LAK on r²SCAN geometries predicts that an O atom (bonded to 4 In; 2.92 Å from the defect) at an O vacancy holding two H (charge 0; as two H on metals; the missing O was bonded to 2 In and 1 Zn; nearest metals In at 2.0 Å, Zn at 2.1 Å, In at 2.1 Å, Zn at 3.6 Å and Zn at 3.6 Å) in low-density a-InGaZnO4 model with ρ = 5.53 g·cm⁻³ (remark: such values missed their lab check; a learned potential made the glass) has an electric quadrupole coupling constant C_Q of the O-17 nucleus of 1.83 MHz.